Ag5 Mg1 (P-62m, #189)
functional: r2SCAN
modulus of rigidity (G): 29 GPa
Young's modulus: 79 GPa

M′-type SmTaO4
functional: r2SCAN
modulus of rigidity (G): 75 GPa
Young's modulus: 196 GPa

F2 O9 Pb2 Ti4 (C2/m, #12)
functional: r2SCAN+U
modulus of rigidity (G): 61 GPa
Young's modulus: 158 GPa

Ag6 Br8 Hg1 (Fm-3m, #225)
functional: r2SCAN
modulus of rigidity (G): 10 GPa
Young's modulus: 27 GPa

Al2 Cu4 Mg3 (C2/m, #12)
functional: r2SCAN
modulus of rigidity (G): 69 GPa
Young's modulus: 166 GPa

AgAuCd2 (Fm-3m)
functional: r2SCAN
modulus of rigidity (G): 18 GPa
Young's modulus: 50 GPa

BiNiSe (P213)
functional: r2SCAN+rVV10
modulus of rigidity (G): 49 GPa
Young's modulus: 125 GPa

Cu4 Ga4 Hf3 (Immm, #71)
functional: r2SCAN
modulus of rigidity (G): 75 GPa
Young's modulus: 191 GPa

CrB-type ScGa
functional: r2SCAN
modulus of rigidity (G): 52 GPa
Young's modulus: 129 GPa

Zr10Ga3Bi3 (P-62m)
functional: r2SCAN
modulus of rigidity (G): 54 GPa
Young's modulus: 139 GPa

TlSn4Se8 (R-3m)
functional: r2SCAN+rVV10
modulus of rigidity (G): 13 GPa
Young's modulus: 32 GPa

Ag1 Ca2 Si3 (Fmmm, #69)
functional: r2SCAN
modulus of rigidity (G): 49 GPa
Young's modulus: 119 GPa